Relaxed structures from a DFT study of CH3CH2CH2CH2 adsorbed on Al/Cu-terminated θ-CuAl2(101)

They can include metastable forms and reference structures, such as a clean host or a free molecule. Learned potentials proposed many of the starting structures, and made any amorphous part.

A slab (Al48C4Cu24H9), relaxed in rev-vdW-DF2 with the first 30 atoms held:
85
Lattice="12.0884 0 0 -3.0221 11.6434 0 0 0 25" pbc="T T F"
Al 3.979 2.763 6
Al 10.023 2.763 6
Al 0.957 6.644 6
Al 7.001 6.644 6
Al -2.065 10.525 6
Al 3.979 10.525 6
Cu 0 1.254 6.348
Cu 6.044 1.254 6.348
Cu 3.022 5.135 6.348
Cu 9.066 5.135 6.348
Cu 0 9.016 6.348
Cu 6.044 9.016 6.348
Al 0.957 3.626 6.696
Al 7.001 3.626 6.696
Al 3.979 7.507 6.696
Al 10.023 7.507 6.696
Al 0.957 11.388 6.696
Al 7.001 11.388 6.696
Al 2.065 1.235 7.896
Al 8.11 1.235 7.896
Al -0.957 5.116 7.896
Al 5.088 5.116 7.896
Al 2.065 8.997 7.896
Al 8.11 8.997 7.896
Cu 3.022 3.607 8.244
Cu 9.066 3.607 8.244
Cu 0 7.488 8.244
Cu 6.044 7.488 8.244
Cu 3.022 11.369 8.244
Cu 9.066 11.369 8.244
Al 5.059 2.072 8.582
Al 11.109 2.077 8.59
Al 2.073 5.969 8.627
Al 8.072 5.957 8.59
Al -0.979 9.838 8.591
Al 5.074 9.849 8.591
Al 7.02 3.544 9.713
Al 0.963 3.559 9.758
Al 10.029 7.44 9.751
Al 4.006 7.485 9.764
Al 0.957 11.331 9.751
Al 7.018 11.328 9.761
Cu 2.999 2.039 10.149
Cu 9.054 2.034 10.149
Cu -0.014 5.921 10.144
Cu 2.996 9.821 10.124
Cu 9.044 9.795 10.144
Cu 6.01 5.928 10.191
Al 0.95 0.485 10.503
Al 7.025 0.485 10.491
Al 3.984 4.366 10.516
Al 10.056 4.351 10.5
Al 6.99 8.249 10.521
Al 0.939 8.282 10.481
Al 5.044 1.943 11.627
Al 8.104 5.865 11.577
Al 11.078 1.986 11.658
Al 2.006 5.906 11.662
Al 5.013 9.75 11.659
Al -1.016 9.759 11.658
Cu 3.027 0.418 12.032
Cu 9.095 0.398 12.034
Cu 6.114 4.219 11.954
Cu 0.029 4.305 12.035
Cu 2.986 8.217 11.986
Cu 9.089 8.176 12.032
Al 1.631 2.485 12.337
Al -1.349 6.395 12.342
Al 4.667 6.454 12.329
Al 1.657 10.294 12.344
Al 7.7 10.254 12.345
Al 7.723 2.454 12.364
H 3.451 4.129 13.96
C 5.287 6.156 14.225
H 6.124 5.439 14.308
H 5.714 7.144 14.483
C 3.726 4.303 15.021
H 3.281 6.419 15.039
H 4.593 3.645 15.212
C 4.158 5.76 15.183
H 1.666 4.518 15.693
H 2.284 2.854 15.787
C 2.558 3.912 15.92
H 4.487 5.915 16.228
H 2.806 4.064 16.981

A slab (Al48C4Cu24H9), relaxed in rev-vdW-DF2 with the first 30 atoms held:
85
Lattice="12.0884 0 0 -3.0221 11.6434 0 0 0 25" pbc="T T F"
Al 3.979 2.763 6
Al 10.023 2.763 6
Al 0.957 6.644 6
Al 7.001 6.644 6
Al -2.065 10.525 6
Al 3.979 10.525 6
Cu 0 1.254 6.348
Cu 6.044 1.254 6.348
Cu 3.022 5.135 6.348
Cu 9.066 5.135 6.348
Cu 0 9.016 6.348
Cu 6.044 9.016 6.348
Al 0.957 3.626 6.696
Al 7.001 3.626 6.696
Al 3.979 7.507 6.696
Al 10.023 7.507 6.696
Al 0.957 11.388 6.696
Al 7.001 11.388 6.696
Al 2.065 1.235 7.896
Al 8.11 1.235 7.896
Al -0.957 5.116 7.896
Al 5.088 5.116 7.896
Al 2.065 8.997 7.896
Al 8.11 8.997 7.896
Cu 3.022 3.607 8.244
Cu 9.066 3.607 8.244
Cu 0 7.488 8.244
Cu 6.044 7.488 8.244
Cu 3.022 11.369 8.244
Cu 9.066 11.369 8.244
Al 5.093 2.088 8.625
Al 11.093 2.075 8.59
Al 2.044 5.957 8.591
Al 8.097 5.968 8.591
Al -0.98 9.839 8.59
Al 5.06 9.834 8.583
Al 7.019 11.308 9.717
Al 0.961 3.559 9.751
Al 7.027 3.604 9.761
Al 3.98 7.449 9.751
Al 10.04 7.447 9.761
Al 0.964 11.321 9.758
Cu 3.006 2.041 10.142
Cu -0.023 5.914 10.144
Cu 6.018 5.94 10.125
Cu 2.999 9.8 10.148
Cu 9.052 9.796 10.149
Cu 9.032 2.046 10.19
Al 0.988 0.469 10.5
Al 7.005 0.484 10.515
Al 3.961 4.402 10.481
Al 10.012 4.368 10.52
Al 0.949 8.247 10.503
Al 7.022 8.248 10.492
Al 11.125 1.984 11.577
Al 5.042 9.708 11.632
Al 5.028 2.026 11.653
Al 2.005 5.877 11.658
Al 8.034 5.867 11.662
Al -1.012 9.748 11.657
Cu 9.132 0.34 11.962
Cu 3.05 0.423 12.032
Cu 0.022 4.295 12.032
Cu 6.008 4.335 11.987
Cu 3.027 8.18 12.033
Cu 9.093 8.159 12.034
Al 1.673 2.514 12.342
Al 7.688 2.573 12.322
Al -1.367 6.372 12.344
Al 4.679 6.412 12.345
Al 1.629 10.244 12.337
Al 7.721 10.216 12.365
H 6.265 0.45 13.995
C 8.319 2.23 14.205
H 9.052 1.407 14.293
H 8.884 3.155 14.434
H 6.38 2.778 15.036
C 6.534 0.622 15.058
C 7.161 2.009 15.187
H 4.272 11.499 15.296
H 4.505 1.144 15.647
H 1.859 11.06 15.823
C 5.296 0.43 15.928
H 7.522 2.14 16.225
H 5.529 0.589 16.992

A slab (Al48C4Cu24H9), relaxed in rev-vdW-DF2 with the first 30 atoms held:
85
Lattice="12.0884 0 0 -3.0221 11.6434 0 0 0 25" pbc="T T F"
Al 3.979 2.763 6
Al 10.023 2.763 6
Al 0.957 6.644 6
Al 7.001 6.644 6
Al -2.065 10.525 6
Al 3.979 10.525 6
Cu 0 1.254 6.348
Cu 6.044 1.254 6.348
Cu 3.022 5.135 6.348
Cu 9.066 5.135 6.348
Cu 0 9.016 6.348
Cu 6.044 9.016 6.348
Al 0.957 3.626 6.696
Al 7.001 3.626 6.696
Al 3.979 7.507 6.696
Al 10.023 7.507 6.696
Al 0.957 11.388 6.696
Al 7.001 11.388 6.696
Al 2.065 1.235 7.896
Al 8.11 1.235 7.896
Al -0.957 5.116 7.896
Al 5.088 5.116 7.896
Al 2.065 8.997 7.896
Al 8.11 8.997 7.896
Cu 3.022 3.607 8.244
Cu 9.066 3.607 8.244
Cu 0 7.488 8.244
Cu 6.044 7.488 8.244
Cu 3.022 11.369 8.244
Cu 9.066 11.369 8.244
Al 5.094 2.089 8.625
Al 11.092 2.075 8.59
Al 2.043 5.957 8.591
Al 8.097 5.968 8.591
Al -0.979 9.839 8.591
Al 5.06 9.834 8.582
Al 3.979 7.448 9.749
Al 7.02 11.307 9.713
Al 0.961 3.559 9.751
Al 7.027 3.605 9.764
Al 10.04 7.447 9.762
Al 0.964 11.321 9.758
Cu 3.007 2.041 10.144
Cu -0.023 5.914 10.144
Cu 6.018 5.941 10.124
Cu 2.999 9.8 10.145
Cu 9.054 9.796 10.149
Cu 9.03 2.047 10.191
Al 0.989 0.47 10.5
Al 7.003 0.483 10.521
Al 3.959 4.404 10.481
Al 10.011 4.368 10.52
Al 0.949 8.249 10.506
Al 7.025 8.247 10.491
Al 11.124 1.982 11.575
Al 5.043 9.704 11.627
Al 5.028 2.026 11.656
Al 2.004 5.879 11.658
Al 8.035 5.869 11.661
Al -1.008 9.75 11.658
Cu 9.132 0.336 11.953
Cu 3.05 0.424 12.033
Cu 0.021 4.295 12.031
Cu 6.005 4.339 11.986
Cu 3.026 8.181 12.03
Cu 9.095 8.161 12.034
Al 1.67 2.514 12.342
Al 7.681 2.575 12.328
Al -1.367 6.372 12.345
Al 4.679 6.416 12.345
Al 1.643 10.259 12.339
Al 7.722 10.217 12.364
C 8.41 2.31 14.186
H 5.819 1.179 14.343
H 9.026 1.398 14.285
H 9.125 3.152 14.269
H 4.708 11.223 14.709
H 6.779 3.315 15.2
C 6.374 1.196 15.302
C 7.351 2.375 15.294
C 4.013 11.481 15.525
H 3.264 10.677 15.578
H 5.614 1.369 16.082
H 7.857 2.418 16.278
H 4.586 11.469 16.466

A slab (Al48C4Cu24H9), relaxed in rev-vdW-DF2 with the first 30 atoms held:
85
Lattice="12.0884 0 0 -3.0221 11.6434 0 0 0 25" pbc="T T F"
Al 3.979 2.763 6
Al 10.023 2.763 6
Al 0.957 6.644 6
Al 7.001 6.644 6
Al -2.065 10.525 6
Al 3.979 10.525 6
Cu 0 1.254 6.348
Cu 6.044 1.254 6.348
Cu 3.022 5.135 6.348
Cu 9.066 5.135 6.348
Cu 0 9.016 6.348
Cu 6.044 9.016 6.348
Al 0.957 3.626 6.696
Al 7.001 3.626 6.696
Al 3.979 7.507 6.696
Al 10.023 7.507 6.696
Al 0.957 11.388 6.696
Al 7.001 11.388 6.696
Al 2.065 1.235 7.896
Al 8.11 1.235 7.896
Al -0.957 5.116 7.896
Al 5.088 5.116 7.896
Al 2.065 8.997 7.896
Al 8.11 8.997 7.896
Cu 3.022 3.607 8.244
Cu 9.066 3.607 8.244
Cu 0 7.488 8.244
Cu 6.044 7.488 8.244
Cu 3.022 11.369 8.244
Cu 9.066 11.369 8.244
Al 5.06 2.071 8.582
Al 11.109 2.077 8.591
Al 2.072 5.97 8.625
Al 8.07 5.956 8.589
Al -0.979 9.838 8.591
Al 5.075 9.849 8.591
Al 7.02 3.545 9.713
Al 0.957 11.329 9.749
Al 0.964 3.558 9.758
Al 10.028 7.44 9.751
Al 4.006 7.486 9.764
Al 7.018 11.328 9.762
Cu 2.999 2.037 10.145
Cu 9.054 2.033 10.148
Cu -0.015 5.922 10.144
Cu 2.996 9.821 10.125
Cu 9.044 9.795 10.144
Cu 6.008 5.928 10.191
Al 0.95 0.487 10.506
Al 7.025 0.484 10.491
Al 3.981 4.364 10.52
Al 10.055 4.35 10.5
Al 6.989 8.249 10.52
Al 0.938 8.284 10.481
Al 5.043 1.942 11.626
Al 8.102 5.864 11.574
Al 11.08 1.987 11.658
Al 2.006 5.907 11.656
Al 5.013 9.75 11.661
Al -1.017 9.759 11.658
Cu 3.026 0.418 12.031
Cu 9.096 0.398 12.034
Cu 6.11 4.218 11.954
Cu 0.028 4.304 12.032
Cu 2.984 8.219 11.988
Cu 9.088 8.176 12.031
Al 1.642 2.494 12.339
Al -1.351 6.394 12.342
Al 4.657 6.452 12.328
Al 1.657 10.296 12.345
Al 7.7 10.253 12.345
Al 7.723 2.454 12.363
C 5.386 6.175 14.186
H 2.86 4.925 14.307
H 6.03 5.281 14.275
H 6.074 7.037 14.286
H 4.833 3.412 14.727
H 3.708 7.104 15.197
C 3.391 4.969 15.278
C 4.318 6.188 15.287
C 4.104 3.64 15.522
H 3.389 2.804 15.555
H 2.607 5.111 16.041
H 4.816 6.243 16.275
H 4.649 3.654 16.48

A slab (Al48C4Cu24H9), relaxed in rev-vdW-DF2 with the first 30 atoms held:
85
Lattice="12.0884 0 0 -3.0221 11.6434 0 0 0 25" pbc="T T F"
Al 3.979 2.763 6
Al 10.023 2.763 6
Al 0.957 6.644 6
Al 7.001 6.644 6
Al -2.065 10.525 6
Al 3.979 10.525 6
Cu 0 1.254 6.348
Cu 6.044 1.254 6.348
Cu 3.022 5.135 6.348
Cu 9.066 5.135 6.348
Cu 0 9.016 6.348
Cu 6.044 9.016 6.348
Al 0.957 3.626 6.696
Al 7.001 3.626 6.696
Al 3.979 7.507 6.696
Al 10.023 7.507 6.696
Al 0.957 11.388 6.696
Al 7.001 11.388 6.696
Al 2.065 1.235 7.896
Al 8.11 1.235 7.896
Al -0.957 5.116 7.896
Al 5.088 5.116 7.896
Al 2.065 8.997 7.896
Al 8.11 8.997 7.896
Cu 3.022 3.607 8.244
Cu 9.066 3.607 8.244
Cu 0 7.488 8.244
Cu 6.044 7.488 8.244
Cu 3.022 11.369 8.244
Cu 9.066 11.369 8.244
Al 5.049 2.076 8.589
Al 11.139 2.089 8.626
Al 2.053 5.968 8.592
Al 8.087 5.957 8.591
Al -0.984 9.834 8.582
Al 5.065 9.839 8.591
Al 10.023 7.449 9.749
Al 0.976 11.307 9.712
Al 0.984 3.605 9.764
Al 7.006 3.559 9.751
Al 3.996 7.447 9.762
Al 7.008 11.321 9.758
Cu 9.053 2.041 10.145
Cu -0.026 5.941 10.124
Cu 6.022 5.915 10.144
Cu 3.01 9.796 10.149
Cu 9.044 9.8 10.145
Cu 2.986 2.047 10.191
Al 0.959 0.484 10.522
Al 7.035 0.469 10.5
Al 3.968 4.369 10.519
Al 10.004 4.404 10.482
Al 0.981 8.248 10.491
Al 6.994 8.251 10.507
Al 5.082 1.982 11.573
Al -1.001 9.704 11.628
Al 11.075 2.027 11.66
Al 1.991 5.87 11.661
Al 8.049 5.88 11.658
Al 5.038 9.751 11.659
Cu 3.088 0.335 11.951
Cu 9.096 0.425 12.035
Cu -0.039 4.341 11.986
Cu 6.066 4.295 12.03
Cu 3.052 8.162 12.034
Cu 9.07 8.182 12.03
Al 7.715 2.514 12.342
Al 1.642 2.584 12.327
Al -1.365 6.417 12.345
Al 4.678 6.372 12.345
Al 7.693 10.264 12.34
Al 1.679 10.217 12.364
C 2.403 2.328 14.174
H 3.162 3.134 14.22
H 2.974 1.388 14.276
H -0.271 1.389 14.423
H -1.485 11.303 14.679
H 0.871 3.444 15.225
C 1.382 2.469 15.31
C 0.33 1.358 15.355
C -2.114 11.6 15.534
H 9.177 10.848 15.626
H -0.378 1.572 16.172
H 1.919 2.484 16.278
H -1.49 11.541 16.441
